r²SCAN predicts that GeO<sub>4</sub>Ti in Cmmm, #65 (at p = 15 GPa) has an average volume per atom of 9.4 Å^3/atom. PET-MAD-S 1.6 (machine-learned potential) predicts that Mg4CdTe5 in R3m has a stiffness matrix element C44 of 10.66 GPa, a ν<sub>VRH</sub> of 0.348, a longitudinal sound speed in the polycrystalline material of 3.545 km s⁻¹, an isotropic aggregate V<sub>S</sub> of 1.710 km s⁻¹ and an elastic-constant Debye temperature T<sub>D</sub> of 176.6 K. SevenNet-l3i5 (machine-learned potential) predicts that BiIn<sub>6</sub>SbTe<sub>4</sub> in C2/m, #12 has a heat of formation of -0.19 eV per atom. HSE06 gives TlBiO4 in Cmmm (remark: doubtful: a reported test of magnetic order or of stability may not show what is said of it) a calculated band gap E<sub>g</sub> of 0.00 eV. LAK predicts that Pb<sub>2</sub>S<sub>3</sub>Zn in Immm, #71 (remark: doubtful: it includes the strain energy of another functional's geometry) has a heat of formation of -0.69 eV per atom. PBEsol predicts that O<sub>8</sub>Se<sub>3</sub>Te in C2, #5 has a relative permittivity ε<sub>r</sub> (electronic contribution, averaged over directions) of 5.352 and a zero-frequency electronic refractive index (directional average) of 2.313. PET-MAD-S 1.6+D3(BJ) (machine-learned potential) predicts that Ba<sub>2</sub>O<sub>8</sub>SrV<sub>2</sub> in R-3m, #166 has an average volume per atom of 15.2 Å^3/atom. MACE-MPA-0+D3(BJ) (machine-learned potential) gives Al<sub>2</sub>AuCuS<sub>4</sub> in I-4, #82 an average volume per atom of 19.4 Å^3/atom.